compound & space group & system & functional & remark & result & measured \\
\hline
NbBiMnO5 & P1 & substitutional Cd on the Bi site, 1 in 4 & PBEsol+DMFT & - & largest lasting moment of a d shell in the paramagnet 4.835 μB; largest instantaneous moment of a d shell 4.852 μB & - \\
Sn4S3SeTe4 & P3m1 & - & r²SCAN+D3(BJ)-ATM & - & density of states within about 0.4 eV of the Fermi level 0.248 states/eV per atom & - \\
B2 AlRh & - & substitutional Ge on the Rh site, 1 in 32 & hybrid DFT (HSE06) & doubtful & substitution energy 4.62 eV & - \\
Ga4HgP4Se(11-20) surface & R3m & 7.8 Å film & DFT (r2SCAN) & - & ionization potential 5.66 eV & - \\
In2CuLa & - & thin (001)-oriented layer, about 11 Å thick (on the ordered crystal's own axes), with Cd for the outermost In & DFT (r2SCAN) & - & density of states within about 0.2 eV of the Fermi level 0.659 states/eV per atom & - \\
U2Pt2In & P4/mbm & (100) surface, 3.8 Å film & hybrid DFT (HSE06) & not the ground state & calculated band gap 0.00 eV & bulk U2Pt2In (U3Si2 type, P4/mbm): band gap = 0 eV (a metal, no gap) \\
InBa2O3F(100) surface & P4/nmm & 10.4 Å film & MACE-MPA-0 (machine-learned potential) & - & surface energy 0.68 J/m2 & - \\
In4Se3S & Pm & - & r²SCAN+D3(BJ) & - & volume 28.8 Å³/atom & - \\
ilmenite-type ZnSnO3 & R-3 & Cr substituting for Sn, 1 in 8 & DFT-PBEsol & - & substitution energy -0.11 eV & - \\
Sn4OF6(010) surface & P212121 & 10.7 Å film & TASK & - & electron affinity 1.14 eV & - \\
Sn2Ni4CaSr & P-6m2 & - & hybrid DFT (HSE06) & - & density of states within about 0.4 eV of the Fermi level 0.437 states/eV per atom; shear modulus (Hill average) 31.38 GPa; Young's modulus (Hill average) 81.45 GPa; elastic constant C11 167.7 GPa; elastic constant C12 78.81 GPa; elastic constant C13 20.91 GPa & - \\
Zr2Au3AgK4S8 & C2 & - & DFT-PBEsol & - & mean distance from Ag to its 4 nearest neighbours 2.549 Å; mean distance from Au to its 4 nearest neighbours 2.528 Å & - \\
AlMoWTi(110) surface & F-43m & 4.4 Å film & SOGGA & - & density of states within about 0.2 eV of the Fermi level 1.067 states/eV per atom & - \\
Al5Ga2As2Sb5 & R3m & - & HISS & - & calculated widest gap near the Fermi level 1.259 eV; calculated gap between filled and empty levels 1.259 eV & - \\
AuAgFr2Cl6(100) surface & I4/mmm & 7.2 Å film & HISS & - & ionization potential 7.55 eV & - \\
Y3Ag2Al & P-3m1 & - & PET-OMat-S (machine-learned potential) & - & formation energy -0.38 eV/atom & - \\
HgLiCsSe2 & I-4m2 & substitutional Co on the Li site, 1 in 5 & DFT (LDA) & doubtful: the moment doesn't fit the electron count, so bands are partly filled on this k-mesh & net spin moment of the cell 2.531 μB; largest spin moment on one atom 2.006 μB & - \\
BiRu3O6 & R3 & Fe substituting for Ru (site 2 of 3), 1 in 9 & r²SCAN+rVV10 & doubtful: the cells may be in different spin or electronic states, so their differences needn't come from the stated change & density of states within about 0.4 eV of the Fermi level 0.502 states/eV per atom; net spin moment of the cell 4.146 μB & - \\
MgYCu4 & F-43m & neutral Cu-on-Y antisite, 24-atom cell & DFT-PBEsol & - & density of states within about 0.4 eV of the Fermi level 0.470 states/eV per atom & - \\
GaZn2Ru4Ge & P4/mmm & neutral Ge antisite on the Ru site, 32-atom cell & hybrid DFT (HSE06) & - & density of states within about 0.4 eV of the Fermi level 0.577 states/eV per atom & - \\
Pd3PtLa4 & Pmm2 & - & hybrid DFT (HSE06) & - & bulk modulus 71 GPa & - \\
Cu6CaO8 & Fm-3m & neutral Cu vacancy, 30-atom cell & hybrid DFT (HSE06) & - & density of states within about 0.4 eV of the Fermi level 0.270 states/eV per atom & - \\
Tl2ThF6 & P-62m & neutral interstitial Tl, 27-atom cell & hybrid DFT (HSE06) & doubtful: the cell, or its vacuum, may be too small for this result & calculated widest gap near the Fermi level 1.627 eV & - \\
Zr4Sb2AsP(11-20) surface & P-3m1 & 3.8 Å film & hybrid DFT (HSE06) & doubtful: it includes the strain energy of another functional's geometry & surface energy 1.17 J/m2 & - \\